a CsI4(0 0 1) slab [P2_1/c, No. 14] (t_film = 5.1 Å) was studied in HSE, where its E_vac − E_CBM equals 3.55 eV.
a PtAuSn4(1 0 1) slab [P4/mmm, No. 123] (t_film = 15.2 Å) was studied in AM05, where its work function φ equals 3.94 eV.
Within PBEsol+D3(BJ), an As-on-N substitution (As_N) (next to 2 Al and 2 Ga) in ordered In0.25Ga0.25Al0.5N [Amm2, No. 38] (1 in every 32 substituted) (remark: doubtful: it includes the strain energy of another functional's geometry) is found to have a substitution energy of 2.43 eV.
Within GGA-PBEsol, a (010) thin film of TaWMo2 (around 9 Å in thickness, indices relative to the ordered structure's axes) is found to have a work function φ of 4.73 eV.
An Al-on-Sn substitution (Al_Sn) (5-fold site) in Sr2Rh4ZnSn3 [C222, No. 21] (1 in every 9 substituted) was studied in r²SCAN, where its lattice constant a equals 6.314 Å, its b-axis lattice constant equals 6.310 Å, its lattice parameter c equals 10.60 Å, its ⟨d⟩ from the doped site to its 5 NNs equals 2.486 Å and its change in cell volume per atom equals -1.281 %.
Within HSE, a Pd-on-Pt substitution (Pd_Pt) (14-fold site) in Fe3Co3Pt2Ni2 [Pm, No. 6] (1 in every 6 substituted) (remark: doubtful: the cells may be in different spin or electronic states, so their differences needn't come from the stated change) is found to have an electronic DOS in a window of about ±0.4 eV centered on the Fermi energy of 0.305 states/eV per atom, a spin polarization near the Fermi level of -35.99 %, a total spin magnetic moment of the cell of 52.83 Bohr magnetons and a max. atomic spin moment ms of 3.310 Bohr magnetons.
Within GGA-PBEsol, Ba2SnPbOs2O12 [C2, No. 5] is found to have an electronic DOS in a window of about ±0.4 eV centered on the Fermi energy of 0.483 states/eV per atom and a ΔE_mix vs. P312 BaPbOsO6 and P312 BaSnOsO6 of 0.556 meV/atom.
A Bi-on-Ti substitution (Bi_Ti) in titanium monosulphide [I4_1md, No. 109] (1 in every 18 substituted) was studied in GGA-PBEsol (remark: doubtful), where its total spin magnetic moment of the cell equals 0.126 Bohr magnetons and its max. atomic spin moment ms equals 0.017 Bohr magnetons.